Computed values

optB88-vdW//rev-vdW-DF2 gives the reaction CH3CH2I* → CH3CHI* + H* on Ru(0001) precovered with 1.3 dmbd per nm² (1.59 nm² cell, dmbd: 2,3-dimethylbutadiene) (remark: the same calculation in rev-vdW-DF2 missed its lab check on clean surfaces' barriers; only an estimate, as no saddle converged; further bonds break past the saddle; the top lies below the separated reactants or products) an energy barrier for the surface reaction from the adsorbed initial state of 0.77 eV and a reverse barrier referenced to the products adsorbed separately of -0.91 eV.

r2SCAN+rVV10//rev-vdW-DF2 predicts that the reaction Rh(acac)(cod)* → Rh(cyclo[CCH2CH2CHCHCH2CH2CH])(acac)* + H* on Rh(211) precovered with 11.2 B per nm² (1.78 nm² cell, acac: acetylacetonate, cod: 1,5-cyclooctadiene) (remark: the same calculation in rev-vdW-DF2 missed its lab check on clean surfaces' barriers; the surface itself rearranges; the slab's lower magnetic state isn't used) has an energy barrier for the surface reaction from the adsorbed initial state of 0.49 eV.

optB88-vdW//rev-vdW-DF2 predicts that scission of surface-bound CHC(O)CO into surface-bound CHCO and CO on Ir(100) (remark: the same calculation in rev-vdW-DF2 missed its lab check) has an energy barrier for the surface reaction from the adsorbed initial state of 0.09 eV.

rev-vdW-DF2 predicts that the bond-breaking step (CH₃)₂NNH₂* → N(CH₃)₂* + NH₂* on Mo(110) with a pre-adsorbed PhEt layer of 1.7 nm⁻² (1.75 nm² cell, PhEt: ethylbenzene) (remark: this method missed its lab check on clean surfaces' barriers; the search may have missed a lower arrangement of the layer) has an energy barrier for the surface reaction from the adsorbed initial state of 0.40 eV.